DFT results

With DFT (r2SCAN), we obtain for monoclinic intermetallic ZrCu3 (No. 12) (nonmagnetic calculation) a crystallographic density Dx of 8.27 g/cc, a cohesion energy of 4.49 eV/atom and a N(EF) of 0.51 per eV per atom.
Calculations on tetragonal molybdenum silicide Mo4Si (No. 115) with DFT (r2SCAN) yield a crystallographic density Dx of 9.21 g/cc, a ΔE vs. competing phases of 39 meV per atom, a cohesion energy of 5.66 eV/atom and a N(EF) of 0.52 per eV per atom.
Calculations on tetragonal lanthanum cobalt germanide LaCoGe (No. 129) with DFT (r2SCAN) yield a crystallographic density Dx of 7.08 g/cc, a cohesion energy of 4.78 eV/atom and a N(EF) of 0.435 per eV per atom.
With r2SCAN+rVV10, we obtain for monoclinic ScVAsSe2 (No. 13) a crystallographic density Dx of 5.03 g/cc and a cohesion energy of 4.68 eV/atom.